Computed values

crystal; system; functional; remark; intensity-weighted harmonic frequency ΣI_iω_i/ΣI_i [cm⁻¹]
α-cristobalite SiO2(101) slab bearing 4.9 single silanols (≡Si-OH) per square nanometer of surface; "band of the Si-O stretch of OH bonded to Si (mixed with the bend of OH bonded to Si; motion of the slab's own bonds; 5 modes per cell) at the reacting site before the step O-H* + Si(nPr)Cl3 → O-SiCl3* + C3H8, in-plane cell area of 1.6 nm²"; rev-vdW-DF2; such values missed their lab check in r2SCAN+rVV10; 894